{"formula": "amorphous carbon-doped silicon oxide (SiCOH) with a methyl/Si molar ratio of two thirds (represented by Si27C18O45H54)", "case": "reaction Si-CH3 + H2S → Si-SH + CH4 of one molecule with one Si-CH3 bond, lowest value found among bonds of this type", "xc": "PBE0-D3(BJ) on r2SCAN+rVV10 geometries", "remark": "barely checked against measurements; the glass is a bond-switching model; probably about 0.2 eV too low, to judge by coupled cluster on molecules", "transition-state energy (relative to the free gas and the empty glass) [eV]": 2.04}